Calculated properties

At the TASK level, V_O–Cl complex near the a-Al2O3/a-SiO2 interface (0.6 Å into the amorphous Al2O3 from interface 1) (remark: one site in one model; shallow levels aren't counted; includes a wider rearrangement of the stack; its depth differs with its charge) shows a most stable defect charge state with the Fermi energy at the amorphous Al2O3 valence-band edge of 1 e and a most stable charge state when EF lies at the CBM of a-Al2O3 of -1 e.